Computed values

DFT-r2SCAN predicts that VNbO4 in Cmmm, #65 has a near-Fermi-level density of states (DOS, window half-width ≈ 0.2 eV) of 0.392 states/eV per atom, a degree of spin polarisation around EF of 85.10 % and a maximum spin magnetic moment on a single atom of 1.669 μB.

DFT-PBE gives Ge3Si3N8 in R3, #146 a calculated band gap of 2.97 eV.